Relaxed structures from a DFT study of the recoil ejection of SiCl from the surface of Si(111), with one H on each top Si atom, then modified (added HCl: 0.9 per nm²)

They can include metastable forms, forms that only their symmetry keeps from distorting, and reference structures, such as a clean host or a free molecule. Many lattices were held, and may come from another functional. Learned potentials proposed many of the starting structures, and made any amorphous part.

A slab (2 Cl, 38 H and 108 Si atoms), relaxed in r2SCAN with the first 54 atoms held:
148
Lattice="5.7655 9.9861 0 -17.2965 9.9861 0 0 0 24.7" pbc="T T F"
H -1.922 1.11 2
H -7.687 4.438 2
H -3.844 4.438 2
H 0 4.438 2
H -13.453 7.767 2
H -9.609 7.767 2
H -5.766 7.767 2
H -1.922 7.767 2
H 1.922 7.767 2
H -15.375 11.096 2
H -11.531 11.096 2
H -7.687 11.096 2
H -3.844 11.096 2
H 0 11.096 2
H -13.453 14.424 2
H -9.609 14.424 2
H -5.765 14.424 2
H -11.531 17.753 2
Si -1.922 1.11 3.496
Si -7.687 4.438 3.496
Si -3.844 4.438 3.496
Si 0 4.438 3.496
Si -13.453 7.767 3.496
Si -9.609 7.767 3.496
Si -5.766 7.767 3.496
Si -1.922 7.767 3.496
Si 1.922 7.767 3.496
Si -15.375 11.096 3.496
Si -11.531 11.096 3.496
Si -7.687 11.096 3.496
Si -3.844 11.096 3.496
Si 0 11.096 3.496
Si -13.453 14.424 3.496
Si -9.609 14.424 3.496
Si -5.765 14.424 3.496
Si -11.531 17.753 3.496
Si 0 0 4.28
Si -5.766 3.329 4.28
Si -1.922 3.329 4.28
Si 1.922 3.329 4.28
Si -11.531 6.658 4.28
Si -7.687 6.657 4.28
Si -3.844 6.657 4.28
Si 0 6.657 4.28
Si 3.844 6.658 4.28
Si -13.453 9.986 4.28
Si -9.609 9.986 4.28
Si -5.766 9.986 4.28
Si -1.922 9.986 4.28
Si 1.922 9.986 4.28
Si -11.531 13.315 4.28
Si -7.687 13.315 4.28
Si -3.844 13.315 4.28
Si -9.609 16.644 4.28
Si -5.77 3.331 6.63
Si -1.922 3.316 6.617
Si 1.925 3.331 6.629
Si -11.518 6.667 6.618
Si -7.688 6.654 6.638
Si -3.858 6.667 6.619
Si 0.014 6.667 6.618
Si 3.843 6.654 6.638
Si -17.293 9.988 6.637
Si -13.454 9.988 6.631
Si -9.614 9.988 6.637
Si -5.762 9.988 6.637
Si -1.923 9.988 6.631
Si 1.917 9.988 6.637
Si -11.535 13.317 6.63
Si -7.688 13.302 6.617
Si -3.841 13.317 6.629
Si -9.624 16.653 6.619
Si -1.922 5.549 7.322
Si -7.688 15.536 7.322
Si -3.845 2.228 7.417
Si 0.001 2.228 7.416
Si -5.759 5.546 7.426
Si 1.915 5.546 7.426
Si -15.368 8.873 7.427
Si -11.538 8.873 7.426
Si -7.688 8.878 7.415
Si -3.837 8.873 7.427
Si -0.007 8.873 7.426
Si 3.843 8.878 7.415
Si -13.453 12.206 7.425
Si -9.611 12.214 7.417
Si -5.765 12.214 7.416
Si -1.922 12.206 7.425
Si -11.524 15.532 7.426
Si -3.851 15.532 7.426
H -1.923 5.548 8.818
H -7.688 15.535 8.818
Si -3.841 2.245 9.767
Si -0.004 2.246 9.768
Si -5.742 5.551 9.778
Si 1.896 5.551 9.779
Si -11.543 8.855 9.778
Si -7.688 8.868 9.766
Si -3.834 8.855 9.778
Si -0.012 8.855 9.778
Si 3.843 8.868 9.766
Si -13.454 12.207 9.778
Si -9.607 12.232 9.767
Si -5.77 12.232 9.768
Si -1.923 12.207 9.778
Si -11.508 15.537 9.778
Si -3.869 15.538 9.779
Si -9.599 18.841 9.778
Si -1.923 1.113 10.491
Si -7.688 4.451 10.519
Si -9.61 7.769 10.541
Si -5.766 7.769 10.54
Si 1.921 7.769 10.541
Si -15.384 11.089 10.522
Si -11.524 11.089 10.522
Si -7.688 11.099 10.491
Si -3.853 11.089 10.522
Si 0.007 11.089 10.522
Si -13.454 14.437 10.519
Si -11.532 17.755 10.54
Si -3.947 4.381 10.769
Si 0.102 4.38 10.769
Si -13.454 7.883 10.766
Si -1.923 7.883 10.766
Si -9.712 14.367 10.769
Si -5.664 14.366 10.769
Si -1.923 5.546 11.231
Si -7.688 15.532 11.231
H -7.688 4.461 12.012
H -9.608 7.767 12.033
H -5.769 7.767 12.033
H 1.923 7.767 12.033
H -15.394 11.09 12.014
H -11.514 11.09 12.014
H -3.863 11.09 12.014
H 0.017 11.09 12.014
H -13.454 14.447 12.012
H -11.535 17.753 12.033
H -4.472 4.08 12.137
H 0.626 4.079 12.137
H -13.453 8.484 12.135
H -1.922 8.484 12.135
H -10.237 14.066 12.137
H -5.139 14.066 12.137
Cl -1.923 1.14 12.577
Cl -7.688 11.126 12.577
H -1.923 5.546 12.727
H -7.688 15.532 12.727
